DFT results

BN in P63/mmc (layered hexagonal form, shear on (0001) in [2-1-10], remaining stress components zero) was studied in optB88-vdW, where its shear stress (true) at 12.2% applied shear strain equals 0.35 GPa, its shear stress (true) at 13.1% applied shear strain equals 0.35 GPa, its shear stress (true) at 14% applied shear strain equals 0.33 GPa and its shear stress (true) at 17.5% applied shear strain equals 0.24 GPa.
Within PBEsol, MoP in P-6m2 (WC structure, sheared on the (0001) plane in the [2-1-10] direction, all other stresses zero) (remark: past the first instability in r2SCAN) is found to have a shear stress (true) at 24.5% applied shear strain of 28.8 GPa, a shear stress (true) at 28% applied shear strain of 29.1 GPa and a shear stress (true) at 31.5% applied shear strain of 28.2 GPa.
Within r2SCAN+rVV10, MoS2 in P63/mmc (2H polytype, pure shear stress on the (0001) plane in the [2-1-10] direction) is found to have a shear stress (true) at 8.8% applied shear strain of 0.61 GPa and a shear stress (true) at 10.5% applied shear strain of 0.51 GPa.
Within r2SCAN, BeTe in F-43m (in shear on (111) along [1-10], other stresses relaxed) is found to have a shear stress (true) at 21% applied shear strain of 6.11 GPa, a shear stress (true) at 24.5% applied shear strain of 6.69 GPa, a shear stress (true) at 28% applied shear strain of 7.16 GPa, a shear stress (true) at 31.5% applied shear strain of 7.53 GPa, a shear stress (true) at 35% applied shear strain of 7.80 GPa and a shear stress (true) at 37.2% applied shear strain of 7.88 GPa.